We ran HSE06 ΔSCF on r2SCAN+rVV10 geometries on a C atom (in C12H29N3Ta; bonded to 2 H, N and C; one of 4 alike) of the adsorbed product of the step O-H* + Ta(NtBu)(NEt2)3 → O-Ta(NtBu)(NEt2)2* + HNEt2 on amorphous HfO2 with 6.7 OH per nm² (coverage 0.84 per nm²) (remark: its lab check passed, but had no case like this; one small patch, and a learned potential made the glass; the product may have lower forms) and found that its BE(C 1s) relative to E$_{vac}$ of the surface prior to adsorption (single-line experimental calibration) is 290.03 eV.
We ran r2SCAN ΔSCF on r2SCAN+rVV10 geometries on a C atom (in C2H5; bonded to 2 H and C, and to Si of the surface) of reacted AlEt3 (split into C4H10AlF (with F from the slab, on F) and C2H5 (on Si)) on β-phase Si$_{3}$N$_{4}$(0001) with F and NH densities of 6.0 and 6.0 per nm² (coverage 0.67 per nm²) (remark: its lab check passed, but had no case like this; other products may be lower) and found that its BE(C 1s) relative to E$_{vac}$ of the surface prior to adsorption (single-line experimental calibration) is 289.35 eV.